Simulation summary

aqueous hydrolysis of SiH₃-OH at the Si–O linkage, neat H₂O, associative path, 3 added explicit H₂O
functional: PBE0-D3(BJ)/SMD//B3LYP-D4
remark: this method missed its lab check
Gibbs energy barrier at 25 °C (largest rise from the reactants or any minimum reached first): 85.6 kJ/mol
log10 of the Eyring rate per bond in s⁻¹ (25 °C, in pure water): -2.2

OH⁻-induced Si-O bond cleavage of the Si(CF₃)(OH)₂-OSiH₃ cluster (low-k film or silane monolayer model) in aqueous solution, 3 added explicit waters, c(etchant) = 1 mol/L, associative path instead of the lowest path located
functional: PBE0-D3(BJ)/SMD//B3LYP-D4
remark: this method missed its lab check
Gibbs energy barrier at 25 °C (largest rise from the reactants or any minimum reached first): 54.7 kJ/mol

Si–O cleavage reaction Si(OH)₃–OGa(OH)₂(H₂O) + F⁻ in water (gallium silicate cluster model), with 3 extra explicit water molecules and 1 M etchant, via an associative route
functional: ωB97M-V/SMD//B3LYP-D4
remark: this method missed its lab check; a lower path may exist; the metal has fewer neighbors than in many solids, so may react far more easily than its film; the metal may hold too few waters; forms with a further bridge, which can be much lower, were left out
Gibbs energy barrier at 25 °C (largest rise from the reactants or any minimum reached first): 60.8 kJ/mol
log10 of the Eyring rate per bond in s⁻¹ (25 °C, 1 mol/L of etchant): 2.1

OH⁻/N(CH₃)₄⁺ etching of the Ge-H bond of the Ge(SiH₃)₃-H cluster (model for SiGe) in water, associative mechanism, not the lowest pathway located, 3 additional explicit waters, preformed etchant complex at 1 mol/L
functional: r2SCAN-D4/SMD//B3LYP-D4
remark: this method missed its lab check; rough, as a constrained structure stands in for a saddle; ωB97M-V's barriers for Ge and SiGe are far above those from measured etch rates
Gibbs energy barrier at 25 °C (largest rise from the reactants or any minimum reached first): 126.7 kJ/mol

cleavage of the Al–O bond of the aluminum silicate cluster model Al(OH)₂(H₂O)-OSi(OH)₃ by OH⁻ in water, 1 M etchant, +3 explicit H2O, hydrolytic cleavage
functional: ωB97M-V/SMD//B3LYP-D4
remark: this method missed its lab check; the metal has fewer neighbors than in many solids, so may react far more easily than its film; the metal may hold too few waters; ωB97M-V's barriers on metals are below measured ones; forms with a further bridge, which can be much lower, were left out
Gibbs energy barrier at 25 °C (largest rise from the reactants or any minimum reached first): 52.4 kJ/mol
log10 of the Eyring rate per bond in s⁻¹ (25 °C, 1 mol/L of etchant): 3.6

the aqueous cleavage of the Si-O bond of Si(OSiH3)(CH3)2-OSiH3 (a cluster model of a low-k organosilicate) by H2PO4⁻, 3 further explicit waters, etchant at 1 mol/L, associative path
functional: ωB97M-V/C-PCM//B3LYP-D4
remark: this method missed its lab check
Gibbs energy barrier at 25 °C (largest rise from the reactants or any minimum reached first): 77.9 kJ/mol
log10 of the Eyring rate per bond in s⁻¹ (25 °C, 1 mol/L of etchant): -0.9

H₃PO₄-induced splitting of SiF₃-OSi(OH)₃ (SiO₂ model cluster) at its Si–O bond under aqueous conditions, with 2 extra explicit water molecules and 1 M etchant, via an associative route
functional: r2SCAN-D4/SMD//B3LYP-D4
remark: this method missed its lab check; a lower path may exist
Gibbs energy barrier at 25 °C (largest rise from the reactants or any minimum reached first): 43.3 kJ/mol
log10 of the Eyring rate per bond in s⁻¹ (25 °C, 1 mol/L of etchant): 5.2

Zn–O cleavage by HF(aq) in Zn(OH)(H₂O)₂–OSn(OH)₃ (In, Ga, Zn or Sn oxide model cluster, e.g. for IGZO or ITO), with 3 extra explicit water molecules and 1 M etchant, route where the new group first attaches to the metal
functional: r2SCAN-D4/SMD//B3LYP-D4
remark: this method missed its lab check; the metal has fewer neighbors than in many solids, so may react far more easily than its film; the metal may hold too few waters; ωB97M-V's barriers on metals are below measured ones; forms with a further bridge, which can be much lower, were left out
Gibbs energy barrier at 25 °C (largest rise from the reactants or any minimum reached first): 39.8 kJ/mol
log10 of the Eyring rate per bond in s⁻¹ (25 °C, 1 mol/L of etchant): 5.8

aqueous Si-Cl bond breaking on post-halogen-etch Si (Si(SiH₃)₃-Cl cluster) with HF as the attacking species, 1 explicit waters beyond the reactants, c(etchant) = 1 mol/L, associative
functional: PBE0-D3(BJ)/SMD//B3LYP-D4
remark: this method missed its lab check
Gibbs energy barrier at 25 °C (largest rise from the reactants or any minimum reached first): 52.4 kJ/mol
log10 of the Eyring rate per bond in s⁻¹ (25 °C, 1 mol/L of etchant): 3.6

reaction in water of the H₂F₃⁻ anion with the silicon nitride model compound Si(OH)₃-NHSi(OH)₃ to break the Si–N bond, with 3 extra explicit water molecules and 1 M etchant, via an associative route
functional: ωB97M-V/SMD//B3LYP-D4
remark: this method missed its lab check; ωB97M-V's Si-N barriers are far below those from measured etch rates
Gibbs energy barrier at 25 °C (largest rise from the reactants or any minimum reached first): 37.4 kJ/mol
log10 of the Eyring rate per bond in s⁻¹ (25 °C, 1 mol/L of etchant): 6.2
log10 of the second-order Eyring rate constant per bond in L mol⁻¹ s⁻¹ (25 °C, dilute limit): 6.2

aqueous oxidation of the Si-H bond of Si(GeH₃)₃-H (a SiGe cluster model) by H₂O₂ with HF, 3 more explicit waters, c(etchant) = 1 mol/L, etchant preassembled, oxidation in one step
functional: r2SCAN-D4/SMD//B3LYP-D4
remark: this method missed its lab check
Gibbs energy barrier at 25 °C (largest rise from the reactants or any minimum reached first): 103.0 kJ/mol
log10 of the Eyring rate per bond in s⁻¹ (25 °C, 1 mol/L of preassociated etchant): -5.3

Ti–O bond cleavage in Ti(OH)₂F-OTi(OH)₃ (a cluster model of TiO₂) by HF together with H₃O⁺ in aqueous solution, via initial addition of the incoming ligand to the metal, 1 M etchant as a preformed complex, 3 added explicit waters
functional: r2SCAN-D4/SMD//B3LYP-D4
remark: this method missed its lab check; the metal has fewer neighbors than in many solids, so may react far more easily than its film; the metal may hold too few waters; ωB97M-V's barriers on metals are below measured ones; forms with a further bridge, which can be much lower, were left out
Gibbs energy barrier at 25 °C (largest rise from the reactants or any minimum reached first): 64.4 kJ/mol
log10 of the Eyring rate per bond in s⁻¹ (25 °C, 1 mol/L of preassociated etchant): 1.5

acid hydrolysis of the Ga–O bond in the Ga₂O₃ cluster model GaF₂(H₂O)-OGa(OH)₂(H₂O) by aqueous H₃O⁺, 1 M etchant, +3 explicit H2O, hydrolytic cleavage
functional: ωB97M-V/SMD//B3LYP-D4
remark: this method missed its lab check; the metal has fewer neighbors than in many solids, so may react far more easily than its film; the metal may hold too few waters; ωB97M-V's barriers on metals are below measured ones; forms with a further bridge, which can be much lower, were left out
Gibbs energy barrier at 25 °C (largest rise from the reactants or any minimum reached first): 48.2 kJ/mol
log10 of the Eyring rate per bond in s⁻¹ (25 °C, 1 mol/L of etchant): 4.3

Si-C bond scission of Si(OH)₃-CF₃ by water in aqueous solution (cluster model of an as-made or plasma-exposed low-k film), in pure water, 3 extra waters treated explicitly, associative pathway other than the most favorable one found
functional: ωB97M-V/SMD//B3LYP-D4
remark: this method missed its lab check
Gibbs energy barrier at 25 °C (largest rise from the reactants or any minimum reached first): 93.1 kJ/mol

water-induced Al–O bond scission in aqueous AlCl₂(H₂O)-OAl(OH)₂(H₂O) (a molecular model of Al₂O₃), hydrolysis in pure water, 3 additional explicit water molecules
functional: ωB97M-V/SMD//B3LYP-D4
remark: this method missed its lab check; the metal has fewer neighbors than in many solids, so may react far more easily than its film; the metal may hold too few waters; ωB97M-V's barriers on metals are below measured ones; forms with a further bridge, which can be much lower, were left out
Gibbs energy barrier at 25 °C (largest rise from the reactants or any minimum reached first): 47.6 kJ/mol
log10 of the Eyring rate per bond in s⁻¹ (25 °C, in pure water): 4.5

the aqueous cleavage of the In-N bond of In(OH)F(H2O)-NHIn(OH)2(H2O) (a cluster model of InN) by OH⁻, 3 further explicit waters, etchant at 1 mol/L, hydrolysis
functional: ωB97M-V/SMD//B3LYP-D4
remark: this method missed its lab check; the metal has fewer neighbors than in many solids, so may react far more easily than its film; the metal may hold too few waters; ωB97M-V's barriers on metals are below measured ones; forms with a further bridge, which can be much lower, were left out
Gibbs energy barrier at 25 °C (largest rise from the reactants or any minimum reached first): 67.2 kJ/mol
log10 of the Eyring rate per bond in s⁻¹ (25 °C, 1 mol/L of etchant): 1.0

the aqueous oxidation of the Ge-S bond of GeH2(OH)-SGeH3 (a cluster model of GeS2) by H2O2, 3 further explicit waters, etchant at 1 mol/L, a second alternative to the lowest path found, multistep oxidation
functional: LC-ωPBE-D3(BJ)/SMD//B3LYP-D4
remark: this method missed its lab check; rough, as a constrained structure stands in for a saddle
Gibbs energy barrier at 25 °C (largest rise from the reactants or any minimum reached first): 188.8 kJ/mol

oxidation of the Si-Si bond in the silicon cluster model SiH(SiH₃)F-SiH₃ by aqueous H₂O₂/NH₃, 3 additional explicit water molecules, 1 M preassociated etchant, stepwise oxidation
functional: r2SCAN-D4/SMD//B3LYP-D4
remark: this method missed its lab check
Gibbs energy barrier at 25 °C (largest rise from the reactants or any minimum reached first): 34.4 kJ/mol
log10 of the Eyring rate per bond in s⁻¹ (25 °C, 1 mol/L of preassociated etchant): 6.8

aqueous cleavage of the Si-Ge bond of Si(OH)-Ge at a corner of a ten-atom cage cut from silicon and capped with H, as on a (111) face, with Si elsewhere (a cluster model of SiGe) by HF2⁻, with 3 extra explicit water molecules and 1 M etchant, via an associative route
functional: LC-ωPBE-D3(BJ)/SMD//B3LYP-D4
remark: this method missed its lab check; rough, as its top isn't a saddle; ωB97M-V's barriers for Ge and SiGe are far above those from measured etch rates
Gibbs energy barrier at 25 °C (largest rise from the reactants or any minimum reached first): 85.5 kJ/mol
log10 of the Eyring rate per bond in s⁻¹ (25 °C, 1 mol/L of etchant): -2.2

aqueous-phase oxidation of Si(SiH₃)F₂-SiH₃ (a model cluster for silicon) by HO₂⁻ at the Si-Si bond, with 1 more explicit water and 1 M etchant, oxidation over multiple steps
functional: ωB97M-V/C-PCM//B3LYP-D4
remark: this method missed its lab check; with so few waters the barrier may be far off
Gibbs energy barrier at 25 °C (largest rise from the reactants or any minimum reached first): 27.6 kJ/mol
log10 of the Eyring rate per bond in s⁻¹ (25 °C, 1 mol/L of etchant): 8.0

aqueous cleavage of the Si-H bond of SiH(CH3)2-H (a cluster model of hydrogen-rich SiC or SiCO) by F⁻, with 3 extra explicit water molecules and 1 M etchant, via an associative route
functional: ωB97M-V/SMD//B3LYP-D4
remark: this method missed its lab check
Gibbs energy barrier at 25 °C (largest rise from the reactants or any minimum reached first): 100.9 kJ/mol
log10 of the Eyring rate per bond in s⁻¹ (25 °C, 1 mol/L of etchant): -4.9
log10 of the second-order Eyring rate constant per bond in L mol⁻¹ s⁻¹ (25 °C, dilute limit): -4.9

wet-etch step in which aqueous H₂O₂ breaks the W-O bond of the WO₃ cluster model WO₂(OH)-OWO₂OH while keeping its own O-O bond, +3 explicit H₂O, c(etchant) = 1 mol/L, metal first coordinates the entering group, alternative to the most favorable path found
functional: LC-ωPBE-D3(BJ)/SMD//B3LYP-D4
remark: this method missed its lab check; the metal has fewer neighbors than in many solids, so may react far more easily than its film; the metal may hold too few waters; ωB97M-V's barriers on metals are below measured ones; forms with a further bridge, which can be much lower, were left out
Gibbs energy barrier at 25 °C (largest rise from the reactants or any minimum reached first): 65.3 kJ/mol

aqueous oxidation of the Ge-Ge bond of GeH-Ge at a corner of a ten-atom cage cut from germanium and capped with H, as on a (111) face (a cluster model of germanium) by HO2⁻, 3 extra explicit H2O, [etchant] = 1 M, multistep oxidation pathway
functional: ωB97M-V/C-PCM//B3LYP-D4
remark: this method missed its lab check; ωB97M-V's barriers for Ge and SiGe are far above those from measured etch rates
Gibbs energy barrier at 25 °C (largest rise from the reactants or any minimum reached first): 107.9 kJ/mol
log10 of the Eyring rate per bond in s⁻¹ (25 °C, 1 mol/L of etchant): -6.1

the aqueous cleavage of the Si-O bond of SiF3-OSO2OH (a cluster model of SiO2 in sulfuric acid) by F⁻, 3 further explicit waters, etchant at 1 mol/L, a second alternative to the lowest path found, associative path
functional: r2SCAN-D4/SMD//B3LYP-D4
remark: this method missed its lab check
Gibbs energy barrier at 25 °C (largest rise from the reactants or any minimum reached first): 20.5 kJ/mol